First-principles data

| Formula | Symmetry | System | Functional | Remark | Result |
|---|---|---|---|---|---|
| Ti₃MnPd₄ | No. 123 | - | DFT (r2SCAN) | - | V/N 14.8 Å3/atom |
| Rh₃NiAl₆ | No. 38 | pressure: 4 GPa | DFT (PBEsol) | - | V/N 13.1 Å3/atom |
| Cd₃MnTe₄ | No. 160 | (10-10)-layered antiferromagnetic order | DFT (r2SCAN) | - | V/N 34.4 Å3/atom |
| FeGa₄Al | No. 140 | +2% uniaxial strain parallel to [110] | DFT (PBEsol) | - | net magnetic moment μ 0.08 μB/atom |
| MnFe₂Ni | No. 123 | +1.6% (001) biaxial strain | PBEsol+SOC | doubtful | average DOS within approximately ±0.2 eV of the Fermi level 1.049 states/eV per atom; maximum local spin moment 1.921 Bohr magnetons; maximum absolute site-resolved orbital moment m_orb 0.047 Bohr magnetons |
| MgZr₃N₄ | No. 221 | - | PET-OMat-S (machine-learned potential) | - | V/N 11.8 Å3/atom |
| tetragonal SiS₂ | - | pressure: 6 GPa | DFT (PBEsol) | - | electron effective mass 0.37 m0 |
| Ti₂Fe₂Ir₂AlGa | No. 115 | - | DFT (r2SCAN) | - | V/N 13.2 Å3/atom |